First-principles data

| compound | space group | case | theory | result |
|---|---|---|---|---|
| Hf4CN | I41md | - | DFT-r2SCAN | shear modulus 104 GPa; elastic modulus 265 GPa |
| Sr2Pd2Sb | No. 15 | (11-3) face | DFT-r2SCAN | specific surface energy 0.70 J/m^2 |